{"formula": "D022 TaAl3", "sg": "I4/mmm, tetragonal", "xc": "r2SCAN", "ħω_ph at 50% of cumulative ρ(77 K) [meV]": 19}
{"formula": "Hf2RhAu3", "sg": "P4mm", "xc": "PBEsol + SOC", "ħω_ph at 50% of cumulative ρ(77 K) [meV]": 7.7}
{"formula": "PtSi2", "sg": "Pnnm", "xc": "PBEsol + SOC", "ħω_ph at 50% of cumulative ρ(77 K) [meV]": 12}
{"formula": "TaV4W", "sg": "F-43m, cubic", "xc": "r2SCAN", "ħω_ph at 50% of cumulative ρ(77 K) [meV]": 16}
{"formula": "Sc3S4", "sg": "C2/m, monoclinic", "xc": "r2SCAN", "ħω_ph at 50% of cumulative ρ(77 K) [meV]": 20}
{"formula": "TiCuSi", "sg": "Pnma, orthorhombic", "xc": "r2SCAN", "ħω_ph at 50% of cumulative ρ(77 K) [meV]": 18}
{"formula": "Heusler YAu2In", "sg": "Fm-3m", "xc": "PBEsol + SOC", "ħω_ph at 50% of cumulative ρ(77 K) [meV]": 4.1}
{"formula": "cubic Laves phase HoAl2", "xc": "r2SCAN", "ħω_ph at 50% of cumulative ρ(77 K) [meV]": 14}